First-principles data

| compound | space group | case | method | remark | result |
|---|---|---|---|---|---|
| tetragonal UPS | P4/nmm, No. 129 | Cl at the S position (Cl_S), 1/8 substitution | GGA-PBEsol | - | unit-cell edge length a 3.721 angstrom; c 7.783 angstrom; mean dopant–neighbour distance over the 5 closest atoms 2.776 angstrom; per-atom volume change ΔV/V0 0.801 % |
| monoclinic InAuPd4(010) slab | C2/m, No. 12 | 5.9 Å thick layer | r²SCAN | - | WF 4.79 eV |
| monoclinic Ni3Se4O10Cl2 | C2/m, No. 12 | Bi at the Se position (Bi_Se), 1/8 substitution | mBEEF | not the ground state; doubtful: it includes the strain energy of another functional's geometry | ΔE_sub 0.81 eV |
| Ru6Ti5As | - | (001) film, roughly 13 angstroms thick, using the ordered phase's crystallographic axes | HSE12s | - | WF 4.68 eV |
| WMoS3Se | Pmc21 | Sb substituting for S (site 3 of 3), 1 in 12 | HISS | - | calculated maximum bandgap in the neighbourhood of the Fermi energy 0.882 eV; calculated occupied-unoccupied gap 0.188 eV; total spin magnetic moment of the cell 1 μB; maximum atom-resolved spin moment 0.235 μB |
| tetragonal Ru3MnNbTa | I4/mmm, No. 139 | - | r²SCAN | - | heat of formation -0.38 eV per atom |
| VIr7 | Fm-3m | neutral Ir vacancy (next to 10 Ir and 2 V), 32-atom cell, Ir-rich | GGA-PBEsol | - | E_form 2.71 eV |
| Cd4HgZnS6 | P3m1 | neutral Li interstitial, 36-atom cell | r²SCAN | - | maximum displacement of a host atom from its unrelaxed position 0.345 angstrom |